DFT results

Calculations on a (100)-cut slab of ordered Hg0.5Zn0.5S (about 10 Å thick (on the ordered crystal's own axes)) with HSE06 hybrid DFT yield a calculated bandgap energy of 2.31 eV.